{"formula": "Sc₂MgCu", "sg": "P4/mmm", "xc": "r²SCAN", "stiffness coefficient c11 [GPa]": 118, "stiffness coefficient c12 [GPa]": 34.2, "stiffness coefficient c13 [GPa]": 50.3, "stiffness coefficient c33 [GPa]": 74.1, "stiffness coefficient c44 [GPa]": 56.2, "stiffness coefficient c66 [GPa]": 28.1}
{"formula": "Ba₂Au₃GaSb₄", "sg": "P-4m2", "xc": "r2SCAN+rVV10", "stiffness coefficient c11 [GPa]": 82.5, "stiffness coefficient c12 [GPa]": 61.7, "stiffness coefficient c13 [GPa]": 54.2, "stiffness coefficient c33 [GPa]": 89.2, "stiffness coefficient c44 [GPa]": 30.8, "stiffness coefficient c66 [GPa]": 20.8}
{"formula": "Y2Pt3Al9", "sg": "C2/c", "xc": "r²SCAN", "stiffness coefficient c44 [GPa]": 79.5, "stiffness coefficient c55 [GPa]": 80.6, "stiffness coefficient c66 [GPa]": 88.5, "stiffness coefficient c15 [GPa]": 4.1, "stiffness coefficient c25 [GPa]": -2.1, "stiffness coefficient c35 [GPa]": 5.6}
{"formula": "CoMnSeO₆", "sg": "C2/c", "xc": "r2SCAN+U", "stiffness coefficient c46 [GPa]": -19.3}
{"formula": "C₇H₅LaO₇S", "sg": "P-1", "xc": "r2SCAN+rVV10", "stiffness coefficient c11 [GPa]": 50.2, "stiffness coefficient c12 [GPa]": 28.0, "stiffness coefficient c13 [GPa]": 48.6, "stiffness coefficient c22 [GPa]": 42.7, "stiffness coefficient c23 [GPa]": 30.3, "stiffness coefficient c33 [GPa]": 154}
{"formula": "Nb₂VMo₈", "sg": "P1", "xc": "r²SCAN", "stiffness coefficient c44 [GPa]": 104, "stiffness coefficient c55 [GPa]": 126, "stiffness coefficient c66 [GPa]": 128, "stiffness coefficient c14 [GPa]": 0.4, "stiffness coefficient c15 [GPa]": -1.4, "stiffness coefficient c16 [GPa]": 0.3}
{"formula": "La4InAl", "sg": "C2/m", "xc": "r²SCAN", "stiffness coefficient c11 [GPa]": 59.5, "stiffness coefficient c12 [GPa]": 20.4, "stiffness coefficient c13 [GPa]": 23.3, "stiffness coefficient c22 [GPa]": 65.2, "stiffness coefficient c23 [GPa]": 30.3, "stiffness coefficient c33 [GPa]": 76.1}
{"formula": "PbGa₂Br₈", "sg": "C2/m", "xc": "r2SCAN+rVV10", "stiffness coefficient c44 [GPa]": 3.8, "stiffness coefficient c55 [GPa]": 4.9, "stiffness coefficient c66 [GPa]": 0.6, "stiffness coefficient c15 [GPa]": -3.6, "stiffness coefficient c25 [GPa]": 0.2, "stiffness coefficient c35 [GPa]": 2.2}